DFT results

According to HSE06, C on N's site with added H near the interface of Si3N4 on the polar faces of GaN (3.9 Å into the GaN from interface 1, the Ga face, (0001), of GaN against Si3N4) (remark: one site in one model; shallow levels aren't counted) has a stable charge state across the GaN band gap of 0.00 e.